When a surface O atom (bonded to Si, and to Mo of the adsorbate; accepting 2 H bonds from O; 0.4 Å below the adsorbate-free surface's top heavy atom) beside reacted Mo(NMe2)4 (turned into C8H25MoN4 (with H from the slab, on O)) on amorphous SiO2 with 4.1 OH per nm² (coverage 0.69 per nm²) is calculated with HSE06 ΔSCF on r2SCAN+rVV10 geometries (remark: its lab check passed, but had no case like this; one small patch, and a learned potential made the glass; the surface is metastable, as it has a lower form; other products may be lower), the binding energy Eb of the oxygen 1s level with respect to the vacuum level of the surface without adsorbates (calibrated to one measured line) is 535.98 eV and the binding energy offset of the oxygen 1s photoemission peak from the substrate's own peak is -2.19 eV.

When a surface O atom (bonded to H, and to O of the adsorbate; accepting an H bond from O; 0.2 Å above the adsorbate-free surface's top heavy atom) beside reacted atomic O (turned into HO2 (with OH from the slab, on Al)) on non-crystalline Al2O3 carrying 7.2 OH per nm² of surface (surface concentration Γ = 0.90 nm⁻²) is calculated with PBEsol ΔSCF on r2SCAN+rVV10 geometries (remark: one small patch, and a learned potential made the glass; the surface is metastable, as it has a lower form; other products may be lower; less sure, as electrons probably drifted into a level that the hole pulls down), the binding energy Eb of the oxygen 1s level with respect to the vacuum level of the surface without adsorbates (calibrated to one measured line) is 538.85 eV and the binding energy offset of the oxygen 1s photoemission peak from the substrate's own peak is 2.81 eV.